DFT results

Crystal	Case	Theory	Remark	Threshold defect concentration (lowering the lattice thermal conductivity at 300 K by 10%) [cm⁻³]	Threshold defect concentration (lowering the lattice thermal conductivity at 300 K by 50%) [cm⁻³]
4H-carborundum	Pt_Si center, 4H structure, h site of the Si sublattice, defect charge +2, scattering by free carriers omitted, mean over directions	r²SCAN + T-matrix and Boltzmann transport	this method missed its lab check on dopants that give free carriers; the defect's scattering is probably a little low	1.3e+18	3.4e+19